Cd5S4Se in I4/m, No. 87, +2% uniaxial strain along [001] by LDA => reflectance (589 nm) 32.66 %, n(589 nm) 3.654, optical constant k at λ = 589 nm 0.213, n(193 nm) 1.458, optical constant k at λ = 193 nm 2.025